Computed values

formula & space group & functional & lowest zone-center optical phonon frequency (negative if imaginary) [1/cm] \\
\hline
Fe2CoNi & P4/mmm & MEAM (force field) & 197.0 \\
calcium zinc oxide CaZn$_5$O$_6$ & P3m1, no. 156 & MACE-MPA-0 (machine-learned potential) & 29.54 \\
Ti$_2$CSe$_2$ & I4/mmm, no. 139 & rVV10 & 128.7 \\
ordered Si$_{0.5}$Ge$_{0.5}$ & P-3m1, no. 164 & DFT (LDA) & 63.03 \\